First-principles data

amorphous SiO2 with 4.1 OH per nm², gain peak (mostly the umbrella of CH3 bonded to Si) in the infrared difference spectrum (after less before, reacting groups only, field normal to the surface, 20 cm-1 line width) of the step O-H* + SiMe3(OMe) → O-SiMe2(OMe)* + CH4, 1.5 nm² cell by r2SCAN+rVV10 (remark: such values missed their lab check in r2SCAN+rVV10; one small patch, and a learned potential made the glass; the product may have lower forms) → harmonic frequency 1283 cm-1